{"formula": "CdLi2SiO4", "sg": "#31", "case": "antimony incorporated on the silicon sublattice (SbSi), on 1 of 4 sublattice sites", "xc": "DFT-r2SCAN", "a [angstrom]": 6.614, "unit-cell parameter b [angstrom]": 5.415, "unit-cell parameter c [angstrom]": 5.133, "mean distance between the dopant and its 4 nearest neighbours [angstrom]": 1.941, "relative change in volume per atom [%]": 5.105}
{"formula": "TeSe", "sg": "#19", "case": "(001) slab, 5.6 Å slab", "xc": "DFT (LDA)", "E_vac − E_VBM [eV]": 4.77}
{"formula": "Ga2Zr5C3", "sg": "#12", "case": "hafnium incorporated on the zirconium sublattice (HfZr) (site 1 of 3), on 1 of 15 sublattice sites", "xc": "DFT-r2SCAN", "a [angstrom]": 5.780, "unit-cell parameter b [angstrom]": 3.337, "unit-cell parameter c [angstrom]": 16.91, "mean distance between the dopant and its 6 nearest neighbours [angstrom]": 2.372, "relative change in volume per atom [%]": -0.256}
{"formula": "Li3OsO4", "sg": "C2/m", "xc": "DFT-r2SCAN", "remark": "not the ground state", "magnetic moment [μ_B/atom]": 0.29}
{"formula": "Sn3PdBa", "sg": "#107", "case": "neutral tin vacancy (VSn) (8-fold site), 25-atom cell, μ_i = μ_i(pure element)", "xc": "DFT-r2SCAN", "ΔE_f [eV]": 1.41}
{"formula": "Ni3Pd", "sg": "#123", "case": "(110) slab, 7.3 Å slab", "xc": "PBEsol+DMFT", "largest paramagnetic-state d-shell local moment at long times [μB]": 0.815, "max. instantaneous d moment [μB]": 1.049, "quasiparticle mass renormalization": 4.380}
{"formula": "GeSiN2O", "sg": "#7", "case": "carbon incorporated on the nitrogen sublattice (CN) (site 1 of 4), on 1 of 16 sublattice sites", "xc": "DFT-HSE06", "theoretical width of the largest electronic gap close to E_F [eV]": 2.693, "theoretical highest occupied to lowest unoccupied eigenvalue gap [eV]": 2.693, "total spin moment per cell [μB]": 1, "maximum spin magnetic moment on a single atom [μB]": 0.483}
{"formula": "Ag6SiSO8", "sg": "#141", "case": "tantalum incorporated on the silver sublattice (TaAg) (5-fold site), on 1 of 12 sublattice sites", "xc": "AM05", "remark": "doubtful: it includes the strain energy of another functional's geometry", "substitution energy E_sub [eV]": -2.29}
{"formula": "In4Al2PAs5", "sg": "P3m1", "case": "neutral As vacancy (site 2 of 5), 36-atom cell", "xc": "DFT-HSE06", "theoretical width of the largest electronic gap close to E_F [eV]": 0.216, "theoretical highest occupied to lowest unoccupied eigenvalue gap [eV]": 0.000, "maximum spin magnetic moment on a single atom [μB]": 0.068}
{"formula": "ordered Sn0.5Ge0.5O2", "sg": "#47", "case": "(100) slab, 7.6 Å slab", "xc": "optB86b-vdW", "EA [eV]": 6.16}
{"formula": "Au2NiSb6", "sg": "#162", "case": "neutral xenon in an interstitial position (Xe_{i}), 27-atom cell, μ_i = μ_i(pure element)", "xc": "r²SCAN+SOC", "remark": "doubtful: it includes the strain energy of another functional's geometry", "ΔE_f [eV]": 3.72}
{"formula": "Ta2MnS6", "sg": "#12", "case": "sheet, 1-layer slab", "xc": "DFT (LDA)", "workfunction [eV]": 5.70}